First-principles data

| Formula | Space group | System | Method | Remark | Surface energy [J m-2] |
|---|---|---|---|---|---|
| monoclinic (SF6)(F2) | C2/m, No. 12 | (1 1 0) facet | r2SCAN+rVV10 | - | 0.1 |
| NbVO5 | Pnma | (010) surface | r2SCAN+rVV10 | - | 0.9 |
| PtBe12 | I4/mmm | (310) surface | r2SCAN meta-GGA | - | 1.7 |
| triclinic PdV2O6(1 0 0) surface | P-1, No. 2 | - | r2SCAN+U+rVV10 | - | 0.7 |
| orthorhombic Na3Sr2TaO6(1 0 3) surface | Fddd, No. 70 | - | r2SCAN meta-GGA | - | 0.6 |
| TiW3C4 | R3m | (10-11) surface | r2SCAN meta-GGA | - | 3.6 |
| Cd3TeSeS | P3m1 | (01-14) surface | r2SCAN+rVV10 | - | 0.4 |
| ScCu | Cmcm | (100) surface | r2SCAN meta-GGA | - | 1.4 |
| tetragonal Pb4Zr3TiO12(0 0 1) surface | I4mm, No. 107 | - | r2SCAN meta-GGA | may be polar | 2.0 |
| tetragonal Ba4Ga8Ge15(1 0 1) surface | I-42m, No. 121 | - | r2SCAN meta-GGA | may be polar | 0.9 |
| trigonal ordered W0.5Mo0.5O3(01-12) surface | P3m1, No. 156 | - | r2SCAN meta-GGA | may be polar | 0.8 |
| MgHgAs4 | F222 | (100) surface | r2SCAN meta-GGA | - | 0.5 |
| Na2CuCr2O8 | P-1 | (010) surface | r2SCAN+U+rVV10 | - | 0.5 |
| monoclinic Mg10Ni3O16(1 1 2) surface | Cm, No. 8 | no spin | r2SCAN meta-GGA | may be polar | 1.6 |
| CoNiB | P4/mbm | (111) surface | r2SCAN meta-GGA | - | 2.7 |
| monoclinic Rb2TiO2(OH)2(1 1 0) surface | C2/c, No. 15 | - | r2SCAN meta-GGA | - | 0.3 |
| HfNi5 | F-43m | (211) surface | r2SCAN meta-GGA | - | 2.5 |
| BiHf4Zr3O16 | P1 | (032) surface | r2SCAN meta-GGA | may be polar | 1.2 |
| PdCu47Ge6 | P-6 | (0001) surface | r2SCAN meta-GGA | - | 1.2 |
| tetragonal Ta2NbW4Re2(1 0 9) surface | I4/mmm, No. 139 | - | r2SCAN meta-GGA | - | 3.4 |
| tetragonal ScZrP2(0 0 1) surface | I41/amd, No. 141 | - | r2SCAN meta-GGA | - | 0.8 |
| Bi6SeO12 | R-3 | (10-10) surface | r2SCAN meta-GGA | - | 0.3 |
| cubic TlSbO3(1 1 1) surface | Fd-3m, No. 227 | - | r2SCAN+rVV10 | - | 1.1 |
| orthorhombic AcSnGe(0 1 3) surface | Imma, No. 74 | - | r2SCAN meta-GGA | perhaps lowered by a distortion | 0.5 |
| YB3O6 | P-1 | (001) surface | r2SCAN+rVV10 | - | 0.4 |
| orthorhombic ErRh3Be2(1 1 2) surface | Imma, No. 74 | - | GGA-PBEsol | - | 2.2 |
| orthorhombic CoRuP2(1 1 0) surface | Pmc21, No. 26 | no spin | r2SCAN meta-GGA | - | 1.3 |
| double perovskite Ca2InTaO6(1 1 -2) surface | - | - | r2SCAN meta-GGA | - | 1.4 |
| BaSe2 | Pa-3 | (100) surface | r2SCAN+rVV10 | - | 0.4 |
| monoclinic Zn24Se6S17(0 1 0) surface | Pm, No. 6 | - | r2SCAN meta-GGA | - | 0.5 |
| tetragonal MgZr4O9(3 1 2) surface | I-4, No. 82 | - | r2SCAN meta-GGA | - | 1.5 |
| rhombohedral Mg13GeTe7Se7(01-15) surface | R3, No. 146 | - | r2SCAN meta-GGA | - | 0.5 |